Crystal, Case, Functional, Remark, Result
α-cristobalite SiO2(101) with 4.9 single silanols per nm², "reaction Sn-O-H* + Ti(OMe)4 → Sn-O-Ti(OMe)3* + MeOH (next cycle's ligand exchange; following O-H* + SnCl4 → O-SnCl3* + HCl and then O-SnCl3* + H2O → O-SnCl2(OH)* + HCl and then O-SnCl2(OH)* + H2O → O-SnCl(OH)2* + HCl and then O-SnCl(OH)2* + H2O → O-Sn(OH)3* + HCl; the grafted Sn is bonded to one O and one OH of the surface), 1.63 nm² cell", r2SCAN+rVV10, other bonds change too; the starting surface has a lower form, saddle-point distance R(H···O) of the bond formed in the reaction 1.19 Å; saddle-point distance R(Ti···O) of the bond formed in the reaction 2.14 Å; saddle-point distance R(O···H) of the bond broken in the reaction 1.24 Å; saddle-point distance R(Ti···O) of the bond broken in the reaction 2.02 Å; lower limit for the imaginary reaction-coordinate frequency of the activated complex 861 1/cm
monoclinic HfO2, "complex of a calcium-for-hafnium substitution and an oxygen monovacancy (Ca_Hf–V_O), charge +1, spin 1/2, on the O site with 3 Hf at a mean 2.08 Å, about C1 symmetry, nucleus: O with 3 Hf at 2.04 to 2.19 Å, 2.54 Å from the atom with the most spin", r2SCAN on HSE06 geometries, this charge is never the stable one, ¹⁷O quadrupole coupling constant -2.00 MHz; net unpaired spin inside the atomic Voronoi polyhedron 0.113 electrons